Simulation summary

Ti-Ga-Al compound Ti<sub>5</sub>Ga<sub>3</sub>Al (P6<sub>3</sub>/mcm, #193)
functional: r2SCAN
formation energy from the elements: -0.46 eV per atom

Pd-Cu-Sn compound PdCuSn (I4mm, #107)
functional: r2SCAN
mean net atomic charge of Pd from Bader analysis: -0.54 e
mean net atomic charge of Cu from Bader analysis: 0.06 e
mean net atomic charge of Sn from Bader analysis: 0.49 e

rubidium platinum oxide Rb<sub>2</sub>PtO<sub>2</sub> (I4/mmm, #139)
functional: r2SCAN
distance between the nearest platinum and oxygen atoms: 1.84 Å
distance between the nearest rubidium and oxygen atoms: 2.86 Å

SrNb4O6 (P4/mmm)
functional: r2SCAN
Drude plasma frequency: 3.06 eV
RMS Fermi velocity: 4.77 ×10⁵ m/s
electrical resistivity times electron MFP: 26.4 ×10⁻¹⁶ Ω m²
ħω_p,min: 0.60 eV
maximum Drude plasma frequency: 3.73 eV
ρλ along the most favorable axis: 17.9 ×10⁻¹⁶ Ω m²

NH<sub>4</sub>CsBr<sub>2</sub> (I4<sub>1</sub>/amd, #141)
functional: r2SCAN
CBM effective mass: 0.41 m_0

SnRb<sub>2</sub>I<sub>2</sub>Br<sub>4</sub> (I4/m, #87)
functional: r²SCAN+rVV10
V/N: 36.1 Å³/atom

C<sub>4</sub>H<sub>8</sub>Cl<sub>2</sub>O (C2/c, #15)
functional: r²SCAN+rVV10
energy above the convex hull: 156 meV/atom
cohesive energy of the solid: 4.00 eV per atom
ρ<sub>calc</sub>: 1.41 g cm⁻³

C<sub>12</sub>H<sub>6</sub>Cl<sub>2</sub>N<sub>4</sub>O<sub>5</sub> (P-1, #2)
functional: r²SCAN+rVV10
2p orbital population per C atom (occupied states): 2.7
occupied C 2p band center relative to the valence band maximum: -4.88 eV
1s orbital population per H atom (occupied states): 0.7
occupied H 1s band center relative to the valence band maximum: -5.68 eV
2p orbital population per O atom (occupied states): 4.4
occupied O 2p band center relative to the valence band maximum: -3.47 eV

Y<sub>8</sub>P<sub>4</sub>Se<sub>3</sub> (C2/m, #12)
functional: r2SCAN
Y 4d projected DOS at the Fermi level (states/eV per Y atom): 0.69
P 3p projected DOS at the Fermi level (states/eV per P atom): 0.081
Se 4p projected DOS at the Fermi level (states/eV per Se atom): 0.076

Ba-Ag-Au compound Ba<sub>2</sub>Ag<sub>2</sub>Au (Amm2, #38)
functional: r2SCAN
imaginary part of the interband dielectric function at 0.5 eV: 39
imaginary part of the interband dielectric function at 0.75 eV: 28
imaginary part of the interband dielectric function at 1 eV: 36
imaginary part of the interband dielectric function at 1.25 eV: 23
imaginary part of the interband dielectric function at 1.5 eV: 16
imaginary part of the interband dielectric function at 2 eV: 9.1

Cr-Co compound Cr<sub>3</sub>Co<sub>5</sub> (Cmmm, #65)
functional: r2SCAN
V/N: 11.6 Å³/atom

silver magnesium fluoride AgMg<sub>2</sub>F<sub>5</sub> (Cmcm, #63)
functional: HSE06
theoretical lowest direct bandgap: 4.28 eV
theoretical electronic band gap E<sub>g</sub> with SOC included: 4.23 eV